Br8 Ge2 Na1 Y1 (space group #2) | r2SCAN + SOC | spin splitting of the valence band: 0.00 meV | valence-band spin-splitting coefficient α: 0.00 eV Å | CB spin splitting: 0.00 meV | CB spin-splitting coefficient α: 0.00 eV Å
Ca1 H4 K1 Rb1 (space group #107) | r2SCAN + SOC | spin splitting of the valence band: 15 meV | CB spin splitting: 0.00 meV
F6 Li1 Pd1 Rb1 (space group #149) | r2SCAN + SOC | spin splitting of the valence band: 49 meV | CB spin splitting: 6 meV
Pa2 S5 (space group #15) | r2SCAN + SOC | spin splitting of the valence band: 0.00 meV | valence-band spin-splitting coefficient α: 0.00 eV Å | CB spin splitting: 0.00 meV | CB spin-splitting coefficient α: 0.00 eV Å
Al1 Bi1 Ga2 S6 (space group #15) | r2SCAN + SOC | spin splitting of the valence band: 0.00 meV | valence-band spin-splitting coefficient α: 0.00 eV Å | CB spin splitting: 0.00 meV | CB spin-splitting coefficient α: 0.00 eV Å
pyrite-type CdO2 | r2SCAN + SOC | spin splitting of the valence band: 0.00 meV | valence-band spin-splitting coefficient α: 0.00 eV Å | CB spin splitting: 0.00 meV | CB spin-splitting coefficient α: 0.00 eV Å
NaAlH3BP2O10 (space group C2/c) | r2SCAN + SOC | spin splitting of the valence band: 0.00 meV | valence-band spin-splitting coefficient α: 0.00 eV Å | CB spin splitting: 0.00 meV | CB spin-splitting coefficient α: 0.00 eV Å
In1 K4 La3 O8 (space group #166) | r2SCAN + SOC | spin splitting of the valence band: 0.00 meV | valence-band spin-splitting coefficient α: 0.00 eV Å | CB spin splitting: 0.00 meV | CB spin-splitting coefficient α: 0.00 eV Å
Ba1 Se3 Ti1 (space group #9) | r2SCAN + SOC | spin splitting of the valence band: 0.00 meV | valence-band spin-splitting coefficient α: 0.12 eV Å | CB spin splitting: 19 meV | CB spin-splitting coefficient α: 0.31 eV Å
Bi2 Rh2 Ti1 Zr1 (space group #6) | r2SCAN + SOC | spin splitting of the valence band: 0.00 meV | CB spin splitting: 0.00 meV | CB spin-splitting coefficient α: 0.05 eV Å
Be1 K1 O9 P3 (space group #19) | r2SCAN + SOC | spin splitting of the valence band: 0.00 meV | CB spin splitting: 0.00 meV
O9 Sb1 V3 (space group #9) | r2SCAN + SOC | spin splitting of the valence band: 3 meV | CB spin splitting: 0.00 meV
BiCdInS4 (space group Imma) | r2SCAN + SOC | spin splitting of the valence band: 0.00 meV | valence-band spin-splitting coefficient α: 0.00 eV Å | CB spin splitting: 0.00 meV | CB spin-splitting coefficient α: 0.00 eV Å
KHC2O4 (space group #14) | r2SCAN + SOC | spin splitting of the valence band: 0.00 meV | valence-band spin-splitting coefficient α: 0.00 eV Å | CB spin splitting: 0.00 meV | CB spin-splitting coefficient α: 0.00 eV Å
C13H9N3O5 (space group #4) | r2SCAN + SOC | spin splitting of the valence band: 0.00 meV | CB spin splitting: 0.00 meV
Cl1 Sb1 Sr2 (space group #141) | r2SCAN + SOC | spin splitting of the valence band: 0.00 meV | valence-band spin-splitting coefficient α: 0.00 eV Å | CB spin splitting: 0.00 meV | CB spin-splitting coefficient α: 0.00 eV Å
La2 N2 S2 Zr1 (space group #139) | r2SCAN + SOC | spin splitting of the valence band: 0.00 meV | valence-band spin-splitting coefficient α: 0.00 eV Å | CB spin splitting: 0.00 meV | CB spin-splitting coefficient α: 0.00 eV Å
MgCdIn4S8 (space group R3m) | r2SCAN + SOC | spin splitting of the valence band: 4 meV | CB spin splitting: 0.00 meV
Se2 Te4 W3 (space group #156) | r2SCAN + SOC | spin splitting of the valence band: 14 meV | CB spin splitting: 18 meV
NaAg(NO2)2 (space group Fdd2) | r2SCAN + SOC | spin splitting of the valence band: 1 meV | CB spin splitting: 2 meV
O6 Sr2 Ta1 Y1 (space group #14) | r2SCAN + SOC | spin splitting of the valence band: 0.00 meV | valence-band spin-splitting coefficient α: 0.00 eV Å | CB spin splitting: 0.00 meV | CB spin-splitting coefficient α: 0.00 eV Å
C6H4ClIO (space group #14) | r2SCAN + SOC | spin splitting of the valence band: 0.00 meV | valence-band spin-splitting coefficient α: 0.00 eV Å | CB spin splitting: 0.00 meV | CB spin-splitting coefficient α: 0.00 eV Å
C14H8N4S2 (space group #14) | r2SCAN + SOC | spin splitting of the valence band: 0.00 meV | valence-band spin-splitting coefficient α: 0.00 eV Å | CB spin splitting: 0.00 meV | CB spin-splitting coefficient α: 0.00 eV Å
Ag1 Cd1 F6 Rh1 (space group #102) | r2SCAN + SOC | spin splitting of the valence band: 22 meV | CB spin splitting: 0.00 meV